| formula | system | theory | remark | intrinsic coercive field from the maximum slope of the switching path, forward [MV/cm] | backward intrinsic coercive field (maximum-slope estimate from the switching path) [MV/cm] |
|---|---|---|---|---|---|
| Zn/Mo co-substituted Pca2₁ ZrO₂ (Zn on 3.12% of cation sites, Mo on 3.12% of cation sites) | zero stress, one Zr₃₀ZnMoO₆₄ SQS supercell, coherent switching, oxygen moving across the cation planes, Pbcm pathway | PBEsol | the same calculation in r2SCAN+rVV10 missed its lab check; real films switch at far lower fields | 14.1 | 13.9 |